DFT results

When UCu5 [F-43m] is calculated with r²SCAN, the DOS within ~0.4 eV of EF is 1.552 states/eV per atom.
When Cr substituting for V in Sc2VNi9 [P4/mmm] (1 in 4) is calculated with r²SCAN, the DOS within ~0.4 eV of EF is 0.702 states/eV per atom.
When a S_{N} center (site 3 of 7) in In3GaAl3N7 [R3m] (1 out of 21) is calculated with GGA-PBEsol, the substitution energy is 0.78 eV.
We ran GGA-PBEsol on Co7Ag [Cm] and found that its atomic volume is 11.2 Å^3/atom.